InGaZnO₄ in the amorphous phase, O atom (bonded to 1 In and 2 Zn; 3.22 Å from the defect) at an O vacancy holding one H (charge +1; as H on metal; the missing O was bonded to 1 In and 3 Zn; nearest metals Zn at 1.8 Å, Zn at 2.0 Å, In at 2.2 Å, Zn at 2.6 Å and Ga at 3.3 Å) by HSE06 on r2SCAN geometries (remark: such values missed their lab check; a learned potential made the glass) => ¹⁷O quadrupolar coupling constant C_Q 5.53 MHz
CuAu-I ordered InGaAs₂, vacancy-hydrogen pair (Va_As–Hᵢ), In and Ga in alternate (001) planes (the real alloy is mostly random), charge +2, atom: In with 1 H at 2.02 Å and 3 As at 2.61 to 2.66 Å, 2.0 Å from the defect by DFT (r2SCAN) => QTAIM atomic charge of In in the ground state 0.74 e, Δq_Bader(In) relative to the pristine bulk 0.03 e
(101) surface of α-cristobalite SiO₂ with a single-silanol density of 4.9 nm⁻², S atom (bonded to O and Si of the surface) of adsorbed atomic S, surface concentration Γ = 0.61 nm⁻² by r2SCAN ΔSCF on r2SCAN+rVV10 geometries (remark: its lab check passed, but had no case like this; at best metastable, as a reacted form is lower; a bond of the surface opens) => sulfur 2p3/2 ionisation energy referred to the adsorbate-free surface's vacuum level after calibration against a single measured line 169.54 eV
interstitial H in non-crystalline In-Zn oxide of metal ratio In:Zn = 1:5, average for 6 sites where 1 In and 2 Zn surround the hydroxyl oxygen, Fermi energy at the conduction band edge, chemical potential set by ½H₂ by hybrid DFT (HSE06) (remark: a learned potential made the glass; not checked against measurements) => formation energy in charge state +1 -0.91 eV
C₂H₄N₃⁺(aq), singlet, protonated at ring N ×2; ligand, in any protonation state: 1,2,3-triazole by ωB97M-V/SMD//B3LYP-D4 with no outer waters => orbital energy of the HOMO -11.040 eV, LUMO level (possibly a diffuse orbital) 0.611 eV, implicit solvation energy -280.1 kJ mol⁻¹, electric dipole moment μ (centre-of-mass origin) 1.94 D
a-Ga-Zn-O (cation ratio Ga:Zn = 1:5), O atom (bonded to 4 Zn; 3.00 Å from the defect) at an O vacancy holding one H (charge -1; as H on metal; the missing O was bonded to 1 Ga and 2 Zn; nearest metals Zn at 1.8 Å, Zn at 2.1 Å, Zn at 2.7 Å, Zn at 2.7 Å and Ga at 2.9 Å) by DFT (r2SCAN) (remark: not checked against measurements; a learned potential made the glass; metals trap two of the electrons, and in HSE06 such forms are almost never as stable as charge +1; without the cell's charged background, about 0.2 eV higher per unit of positive charge; with the core hole its sign may differ) => O 1s BE shift (initial state only) vs. mean O BE of the defect-free film -0.12 eV, initial-state O 1s core-level binding energy shift relative to the same atom in the defect-free structure 0.02 eV
Ge(100)-(2×1):H with one H bonded to each Ge of every dimer, band of the bend of GeH bonded to three Ge (6 modes per cell) at the reacting site after the step Ge-H* + Hf(NMe2)4 → Ge-Hf(NMe2)3* + HNMe2, simulation cell of 1.3 nm² by r2SCAN+rVV10 (remark: the product may have lower forms) => min. harmonic freq. in the band 548 1/cm, highest harmonic frequency in the band 582 1/cm
product complex of the gas-phase abstraction Ru(dmpd)2 + OH → Ru(CH3C(CH2)CHC(CH2)CH2)(dmpd) + H2O, doublet; dmpd: 2,4-dimethylpentadienyl by ωB97X-D3(BJ) => entropy change from the isolated reactants at 298 K and 1 bar -106.3 J/(mol K), Hirshfeld charge of the first reactant fragment 0.17 e, fragment spin population of reactant 1 1.00